Computed values

When Cd2Hg4SeS5 in P1 is calculated with MACE-MPA-0+D3(BJ) (machine-learned potential), the aggregate shear-wave velocity VS is 1.372 km s⁻¹ and the elastic-constant Debye temperature TD is 155.2 K.
When Hg6TeS5 in P1 is calculated with PET-OMAD-S+D3(BJ) (machine-learned potential), the aggregate shear-wave velocity VS is 1.381 km s⁻¹ and the elastic-constant Debye temperature TD is 162.3 K.
When ScGaAl8N10 in C2/m is calculated with PET-OMat-S (machine-learned potential), the aggregate shear-wave velocity VS is 6.304 km s⁻¹ and the elastic-constant Debye temperature TD is 1002 K.
We ran PBEsol on HfZrW2Ag2 in Imma and found that its aggregate shear-wave velocity VS is 2.237 km s⁻¹ and its elastic-constant Debye temperature TD is 286.9 K.
We ran PBEsol on Ba3CaSr4Cd8 in R3m and found that its aggregate shear-wave velocity VS is 1.435 km s⁻¹ and its elastic-constant Debye temperature TD is 140.9 K.
We ran PBEsol on LaSc3O6 in R3 and found that its aggregate shear-wave velocity VS is 3.807 km s⁻¹ and its elastic-constant Debye temperature TD is 545.9 K.
We ran r²SCAN+rVV10 on BaSrTl4S4 in P2/m and found that its aggregate shear-wave velocity VS is 1.589 km s⁻¹ and its elastic-constant Debye temperature TD is 169.5 K.
We ran PBEsol+U on ZnSiSbAs in I212121 and found that its aggregate shear-wave velocity VS is 2.679 km s⁻¹ and its elastic-constant Debye temperature TD is 307.1 K.
When Hf3V2W4 in Immm is calculated with PET-MAD-S 1.6 (machine-learned potential), the aggregate shear-wave velocity VS is 2.099 km s⁻¹ and the elastic-constant Debye temperature TD is 271.2 K.
We ran MEAM (force field) on MnFeCo4Ni4 in Pmm2 and found that its aggregate shear-wave velocity VS is 3.059 km s⁻¹ and its elastic-constant Debye temperature TD is 455.5 K.
We ran PET-MAD-S 1.6 (machine-learned potential) on K2NaPb2Cl8 in P-1 and found that its aggregate shear-wave velocity VS is 1.447 km s⁻¹ and its elastic-constant Debye temperature TD is 143.6 K.
When Ba5Ta3NbO15 in P3m1 is calculated with MACE-MPA-0 (machine-learned potential), the aggregate shear-wave velocity VS is 2.763 km s⁻¹ and the elastic-constant Debye temperature TD is 372.2 K.
We ran PBEsol on GaB3N3P in P3m1 and found that its aggregate shear-wave velocity VS is 6.242 km s⁻¹ and its elastic-constant Debye temperature TD is 1001 K.
We ran MACE-MPA-0 (machine-learned potential) on CaEuPBr in P2/m and found that its aggregate shear-wave velocity VS is 2.309 km s⁻¹ and its elastic-constant Debye temperature TD is 248.8 K.
When SrPdP in Amm2 is calculated with HSE06, the aggregate shear-wave velocity VS is 2.518 km s⁻¹ and the elastic-constant Debye temperature TD is 298.9 K.
When NiPt3Si8 in Pm-3m is calculated with MACE-MPA-0 (machine-learned potential), the aggregate shear-wave velocity VS is 1.939 km s⁻¹ and the elastic-constant Debye temperature TD is 261.1 K.
We ran PET-OMat-S (machine-learned potential) on Mo2WPt6Cu3 in Cmmm and found that its aggregate shear-wave velocity VS is 2.381 km s⁻¹ and its elastic-constant Debye temperature TD is 324.0 K.
When Sc8Pd4AgHgIn2 in P2/m is calculated with SevenNet-l3i5 (machine-learned potential), the aggregate shear-wave velocity VS is 1.435 km s⁻¹ and the elastic-constant Debye temperature TD is 178.3 K.
We ran PBEsol on aluminium arsenate (AlAsO4) in Cmmm and found that its aggregate shear-wave velocity VS is 5.351 km s⁻¹ and its elastic-constant Debye temperature TD is 847.1 K.
We ran PBEsol on ScGaSi2O7 in C2 and found that its aggregate shear-wave velocity VS is 4.253 km s⁻¹ and its elastic-constant Debye temperature TD is 639.6 K.
We ran PET-OMat-S (machine-learned potential) on TiVWFeCo8 in Cm and found that its aggregate shear-wave velocity VS is 3.349 km s⁻¹ and its elastic-constant Debye temperature TD is 492.3 K.
We ran PET-OMat-S (machine-learned potential) on CsK3Sc4Te8 in Imm2 and found that its aggregate shear-wave velocity VS is 1.951 km s⁻¹ and its elastic-constant Debye temperature TD is 199.2 K.
When Co2Si3Ge in Pn-3m is calculated with PET-OMat-S (machine-learned potential), the aggregate shear-wave velocity VS is 3.353 km s⁻¹ and the elastic-constant Debye temperature TD is 469.8 K.
When Sc2AlIn3Te8 in C2/m is calculated with PET-MAD-S 1.6 (machine-learned potential), the aggregate shear-wave velocity VS is 1.682 km s⁻¹ and the elastic-constant Debye temperature TD is 175.8 K.